tetragonal F₅Fr₂Zn (space group P4/mmm), Va_F× center (5-fold site), supercell size: 32 atoms, reference: pure elements | DFT (PBEsol) | ΔE_f: 0.45 eV
trigonal ordered In₀.₅Ga₀.₅P₀.₃₇₅As₀.₆₂₅ (space group P3m1), In_As× center (site 3 of 5), supercell size: 48 atoms, reference: pure elements | MACE-MPA-0 (machine-learned potential) | ΔE_f: 1.78 eV
cubic AlInScY (space group F-43m), Va_Sc× center, supercell size: 32 atoms, reference: pure elements | hybrid DFT (HSE06) (remark: doubtful: it includes the strain energy of another functional's geometry) | ΔE_f: 1.42 eV
cubic AuCr₄InS₈ (space group F-43m), Crᵢ× center, supercell size: 28 atoms, reference: pure elements | LAK (remark: doubtful: it includes the strain energy of another functional's geometry) | ΔE_f: 2.55 eV
tetragonal AlPd₉Zr₂ (space group P4/mmm), Al_Pd× center (site 3 of 4), supercell size: 24 atoms, reference: pure elements | DFT (PBEsol) | ΔE_f: 0.98 eV
VS (space group P-6m2), neutral H interstitial, 36-atom cell, S-rich | r2SCAN-L (remark: doubtful: it includes the strain energy of another functional's geometry) | ΔE_f: 0.51 eV
monoclinic Hg₄Te₇Zn₃ (space group Cm), Va_Te× center (site 2 of 7), supercell size: 42 atoms, reference: pure elements | DFT (r2SCAN) | ΔE_f: 1.80 eV
cubic RuSn (space group Pm-3m), Va_Sn× center, supercell of 32 atoms, under tin-rich conditions | DFT (r2SCAN) (remark: doubtful) | ΔE_f: 1.20 eV
Ga7AlTeSe7 (space group P3m1), neutral Te-on-Se antisite (site 7 of 7), 48-atom cell, from the pure elements | rVV10 | ΔE_f: 0.53 eV
tetragonal PtSe (space group P4₂/m), Ptᵢ× center, supercell of 32 atoms, under platinum-rich conditions | WC (remark: doubtful: it includes the strain energy of another functional's geometry) | ΔE_f: 2.79 eV
tetragonal ordered Ga₀.₇₅Al₀.₂₅N (space group I-42m), Va_Ga× center (site 2 of 2), supercell size: 32 atoms, reference: pure elements | SOGGA | ΔE_f: 7.29 eV
La2Zn7Ga (space group P-4m2), neutral Zn vacancy (site 4 of 5), 30-atom cell, from the pure elements | SevenNet-0 (machine-learned potential) | ΔE_f: 0.69 eV
tetragonal Ga₄IrNi₃Y₂ (space group P-4m2), Va_Ga× center (site 3 of 3), supercell size: 30 atoms, reference: pure elements | hybrid DFT (HSE06) (remark: doubtful: it includes the strain energy of another functional's geometry) | ΔE_f: 2.06 eV
rhombohedral HfLa₂O₆Sr (space group R3), Va_La× center (site 1 of 2), supercell size: 40 atoms, reference: pure elements | r2SCAN+rVV10 | ΔE_f: 12.58 eV
cubic Br₃Ca₃Sb (space group Pm-3m), Br_Sb× center, supercell size: 28 atoms, reference: pure elements | PBEsol+D3(BJ)-ATM (remark: doubtful: it includes the strain energy of another functional's geometry) | ΔE_f: 0.57 eV
monoclinic ClF₂GeK (space group P2₁/m), Va_F× center, supercell size: 40 atoms, reference: pure elements | SCAN+rVV10 (remark: doubtful: it includes the strain energy of another functional's geometry) | ΔE_f: 5.02 eV
tetragonal BaP₂Pd₄Sn (space group P4/mmm), P_Sn× center, supercell size: 32 atoms, reference: pure elements | SevenNet-0 (machine-learned potential) | ΔE_f: 0.13 eV
Sc3In3Ga2N8 (space group C2/m), neutral In-on-Sc antisite (site 2 of 2), 48-atom cell, from the pure elements | DFT (PBEsol) | ΔE_f: 4.40 eV
tetragonal Cu₆NiZn (space group P4/mmm), Ni_Zn× center, supercell size: 32 atoms, reference: pure elements | DFT (r2SCAN) | ΔE_f: 0.35 eV
tetragonal CuIr₉V₂ (space group P4/mmm), neutral vanadium on the Cu site, supercell size: 48 atoms, reference: pure elements | DFT (r2SCAN) | ΔE_f: -2.62 eV
monoclinic ordered Mg₀.₃₇₅Zn₀.₆₂₅Se₀.₅Te₀.₅ (space group Pm), Va_Te× center (site 2 of 4), supercell size: 32 atoms, reference: pure elements | hybrid DFT (HSE06) | ΔE_f: 3.45 eV
orthorhombic Al₂La₃O₉Ti (space group Cmmm), Va_O× center (site 3 of 4), supercell size: 30 atoms, reference: pure elements | DFT (PBEsol) | ΔE_f: 6.09 eV
triclinic ordered TaWSe₂.₅Te₁.₅ (space group P1), Va_Se× center (site 4 of 5), supercell size: 24 atoms, reference: pure elements | rev-vdW-DF2 | ΔE_f: 2.97 eV
tetragonal CoPTa₄ (space group I422), Ta_Co× center, supercell size: 24 atoms, reference: pure elements | hybrid DFT (HSE06) (remark: doubtful: it includes the strain energy of another functional's geometry) | ΔE_f: 3.05 eV